Within DFT (r2SCAN), Sr2Ti2Sb2OF2 (I4/mmm) is found to have an electronic DOS in a window of about ±0.4 eV centered on the Fermi energy of 0.334 states/eV per atom.
the TaPt2Pd (001) surface (Pmmn, no. 59) (14.5 Å slab) was studied in DFT (PBEsol), where its electronic DOS in a window of about ±0.2 eV centered on the Fermi energy equals 0.467 states/eV per atom.
the KSrBi (10-10) surface (P6_3/mmc, no. 194) (15.3 Å slab) was studied in MACE-MPA-0 (machine-learned potential), where its surface energy γ equals 0.63 J m⁻².
the Ba3Si2As4 (001) surface (C2/c, no. 15) (9.7 Å slab) was studied in DFT (r2SCAN), where its calculated direct gap Eg,dir equals 1.171 eV.